Calculated properties

[r2SCAN+rVV10] bare NiO(100), etch step SF4(g) → F (on 1 Ni) + SF3 (on 2 Ni and 1 O), with the surface's Ni-O parted (SF4 breaking its S-F bond), 1.38 nm² cell (remark: no Hubbard U; the saddle covers only a later part of the step): atomic charge of the reacting Ni atom at the transition state from Bader analysis = 1.32 e, atomic charge of the reacting O atom at the transition state from Bader analysis = -1.25 e, atomic charge of the reacting S atom at the transition state from Bader analysis = 2.33 e, atomic charge of the reacting F atom at the transition state from Bader analysis = -0.72 e
[r2SCAN+rVV10] α-cristobalite SiO2(101) with 4.9 single silanols per nm², reaction O-Ni(C5H5)* + H2O + H2O → O-Ni(OH)* + CpH + H2O (co-reactant's ligand exchange; following O-H* + NiCp2 → O-Ni(C5H5)* + CpH; the grafted Ni is bonded to one O of the surface), 1.63 nm² cell: Bader partial charge of the reacting nickel atom at the transition state = 0.94 e